Simulation summary

a-InGaZnO4 obtained at a quenching rate of 270 K ps⁻¹, Zn atom (bonded to 4 O; 3.20 Å from the defect) at an O vacancy holding one H (charge +1; as H on metal; the missing O was bonded to 1 In and 2 Ga; nearest metals Ga at 1.8 Å, Ga at 2.0 Å, In at 2.5 Å, In at 3.2 Å and Zn at 3.2 Å) by LAK on r2SCAN geometries (remark: such values missed their lab check; a learned potential made the glass; includes a lasting rearrangement of the glass) -> ⁶⁷Zn NMR quadrupolar coupling parameter C_Q -24.2 MHz